Compound, Symmetry, System, Method, Remark, Result
HfGe3Si2N8, C2/m, "neutral Hf-on-Ge antisite (6-fold site), 28-atom cell", M06-SX, -, calculated largest spacing between adjacent energy levels near the Fermi level 2.365 eV; calculated ε(lowest unoccupied) − ε(highest occupied) 2.365 eV
O5PV, P4/nmm, "2D form, 1 monolayer", DFT-LDA, -, hole effective mass (harmonic mean over directions) 1.531 m₀
RuRh4, I4/m, -, SevenNet-0 (machine-learned potential), without LO-TO splitting, ω_max(Γ) 186 cm-1
AlSc2Zn3, P63/mmc, "(10-10) surface plane, 13.6 Å thick film", r2SCAN meta-GGA, -, WF 3.54 eV